trigonal Ga2AlAg3S6 [P31c], +0.8% uniaxial strain along [11-20] by PBEsol+D3 → calculated electronic band gap 1.03 eV
rhombohedral ScYCO [R-3m] by DFT (r2SCAN) → orientationally averaged effective hole mass (harmonic average) 0.658 m0, G_VRH 74.14 GPa, E_VRH 189.2 GPa, elastic constant C11 246.5 GPa, elastic constant C12 76.05 GPa
tetragonal Pt2CoSc3 [P4/mmm], +1.5% biaxial strain in the (001) plane, other dimensions held by CHGNet 0.3.0 (machine-learned potential) → E_strained − E_unstrained 6.285 meV/atom, average in-plane stress (σxx + σyy)/2 (tensile > 0) 3.779 GPa
tetragonal Ga4MoVZr [I-4m2] by DFT-PBEsol → formation energy per atom -0.41 eV/atom